Calculated properties

hexagonal GaN, Hg_Ga, charge +1, spin 1, about Cs symmetry, nucleus: Hg with 4 N at 2.12 to 2.29 Å, part of the defect, 2.28 Å from the atom with the most spin by DD-PBE0 on HSE06 geometries (remark: the isotropic part lacks core polarization) -> ¹⁹⁹Hg isotropic hyperfine parameter a -1286 MHz, anisotropic ¹⁹⁹Hg hyperfine constant b (A∥ = a + 2b) -36.7 MHz
the reaction NH* → H* + N* on Al/Co-terminated CoAl(110) precovered with 6.6 Al(CH3) per nm², 0.91 nm² cell by rev-vdW-DF2 (remark: not checked against measurements; an adsorbed state may be short-lived) -> ΔEr (each adsorbed species calculated separately) 0.38 eV
formation of WO(OH)(SH)Cl2 from WO2Cl2 and H2S via gas-phase addition by ωB97X-D3(BJ) -> Hirshfeld charge on W in the product 0.70 e
NbC (Fm-3m, cubic), in shear on (110) along [1-10], other stresses relaxed by r²SCAN -> d(Nb–C) of the most stretched bond at shear strain γ = 0% 2.241 Å, d(Nb–C) of the most stretched bond at shear strain γ = 1.4% 2.257 Å, d(Nb–C) of the most stretched bond at shear strain γ = 3.5% 2.283 Å, d(Nb–C) of the most stretched bond at shear strain γ = 7% 2.330 Å
HfO2 (Pca21, orthorhombic), F_O-Sc_Hf, charge +1, spin 1/2, on the O site with 3 Hf at a mean 2.10 Å, about C1 symmetry, nucleus: O with 3 Hf at 2.06 to 2.14 Å, 2.67 Å from the atom with the most spin by PBEsol on HSE06 geometries (remark: a lower, rearranged state exists; the electron may be partly the host's own) -> ¹⁷O A_iso -3.79 MHz, anisotropic ¹⁷O hyperfine coupling constant b (A∥ = a + 2b) -11.3 MHz, ¹⁷O quadrupolar coupling constant CQ 0.85 MHz, spin-up minus spin-down electron count in the atom's Voronoi cell 0.071 electrons
fluorinated (-111)-oriented slab of monoclinic ZrO2 with 18.0 × 10¹⁴ fluorine atoms per cm², reaction ZrBr3* + F* + SiBr4(g) → ZrBr4* + SiFBr3(g) at a top Zr atom (originally bonded to 6 F; already out on the surface, 6.4 Å from its lattice site), in a rebuilt form of the surface, 1.33 nm² cell by r2SCAN+rVV10 (remark: not checked against measurements; a state may be metastable; the surface has many rebuilt forms, and lower ones may exist; the surface is metastable, as it has a lower form) -> reaction energy of the ligand's uptake -0.05 eV
adsorbed tungsten cluster of 6 atoms on clean monoclinic WO3(001), lowest form found, unreacted with the surface by PBEsol (remark: the same calculation in r2SCAN+rVV10 missed its lab check; may include a change of the surface itself; an atom lies within the surface; includes the cost of raising sunken adatoms to the surface; rests on an intact structure that is metastable against reacting with the surface) -> per-atom dissociation energy of the supported cluster into isolated adatoms -0.50 eV, detachment energy of one atom to an isolated adatom -0.70 eV
bare β-Ga2O3(010), reaction TiCl4 → TiCl3* + Cl* (dissociative adsorption), 1.37 nm² cell by HSE06-D3(BJ)//r2SCAN+rVV10 (remark: not checked against measurements; other bonds change too) -> E(product) − E(separated reactants) -4.13 eV
amorphous W72Si18C10 (a-W72Si18C10), melt-quenched by LDA on PBEsol geometries (remark: a learned potential made the glass) -> total DOS per atom at the Fermi energy 0.56 states/(eV atom)
thermal (plasma-free) ALD of W on W(110), WOCl4 + CH3CH(CH3)OH chemistry, doses: 10 Pa for 2 s then 100 Pa for 10 s, with 5 s purges by a mean-field microkinetic model on RPBE//rev-vdW-DF2 (worse than guessing on published processes) (remark: this model missed its lab check; etching; that may be false, as this functional puts deposition too far uphill; etching may be this functional's error) -> net W loading per cycle at T = 400 °C -0.50 atoms/nm²
adlayer of Cp on Mo/Si-terminated tetragonal MoSi2(110), 1.61 nm² cell by rev-vdW-DF2 -> Φ(θ = 0.6 nm⁻²) 4.05 eV, Bader net charge per adsorbed species (mean) at 0.6/nm² -0.31 e, Φ(θ = 1.2 nm⁻²) 3.74 eV, Bader net charge per adsorbed species (mean) at 1.2/nm² -0.34 e, Φ(θ = 1.9 nm⁻²) 3.62 eV, Bader net charge per adsorbed species (mean) at 1.9/nm² -0.63 e
reaction Al(N(CH3)2)(dmap)* → Al(N(CH3)2)* + dmap* on Al-terminated NiAl(100), dmap: 1-dimethylamino-2-propoxide by RPBE//rev-vdW-DF2 (remark: this method puts whole depositions too far uphill) -> ΔEr (each adsorbed species calculated separately) 0.01 eV